Simulation summary

compound, space group, theory, result, experiment
Cd2SnSe4, Imma, r²SCAN+rVV10, net spin moment 0.00 μB/atom, -
Be2MgSe3, C2, r2SCAN meta-GGA, volume 19.9 Å³ per atom, -
kieserite-type MnSeO4·H2O, -, r²SCAN+U+rVV10, net spin moment 0.00 μB/atom, -
Bi2Fr3Cl9, R3m, DD-r²SCANH with spin-orbit coupling, DD-r2SCANH minimum direct gap minus fundamental gap 0.35 eV, -
Re2ZnSr4O12, R-3m, r2SCAN meta-GGA, volume 12.5 Å³ per atom, -
NiZr2S, P21/m, r2SCAN meta-GGA, volume 16.3 Å³ per atom, -
Na2O, Fm-3m, DFT (PBE), calculated density 2.36 g/cm^3; decomposition energy ΔE_d (compound minus competing phases) -331 meV atom⁻¹; cohesive energy 2.96 eV atom⁻¹, "density 2.39 g/cm³ (fluorite, X-ray), cohesive energy 210.3 kcal/mol, or 3.04 eV per atom (experimental atomization energy per formula unit)"
SnHgCs2Po4, P4/nbm, r²SCAN+rVV10, calculated density 7.20 g/cm^3; decomposition energy ΔE_d (compound minus competing phases) 6 meV atom⁻¹; cohesive energy 2.52 eV atom⁻¹, -